Calculated properties

| Formula | Symmetry | Method | in-plane ρλ product [10⁻¹⁶ Ω m²] | out-of-plane (c-axis) ρλ product [10⁻¹⁶ Ω m²] |
|---|---|---|---|---|
| InCu | P4/nmm, no. 129 | PBEsol | 6.896 | 6.952 |
| RbSe2 | I4/mmm | PBEsol | 35.76 | 10.61 |